a free-standing (101) film of 2 cation layers cut from tetragonal (P42/nmc) Hf0.5Zr0.5O2, indexed on a 3.6 × 3.6 × 5.2 Å cell, Hf and Zr in alternate planes, with 4 × (O replaced by 2 F) on each face per 45 Å² cell by HSE06 on r²SCAN+rVV10 geometries (remark: not checked against measurements; the film left that phase as it relaxed, and what it became depends on the search) => magnitude of the difference between its faces' vacuum levels 0.04 eV